HISS gives $\mathrm{Ca_{Al}}$ in 2H-aluminium nitride (net spin moment: 1 μB for charge 0, 0 μB for charge -1) a mass-weighted displacement ΔQ between charge states 0 and -1 of 1.47 amu^½ Å and a maximum atomic displacement between charge states 0 and -1 of 0.14 angstrom.
RPBE//rev-vdW-DF2 predicts that the dissociation of adsorbed AlCl3 into adsorbed AlCl2 and Cl on Mo(321) (remark: this method puts whole depositions too far uphill) has a reaction energy with each species adsorbed separately of -0.81 eV.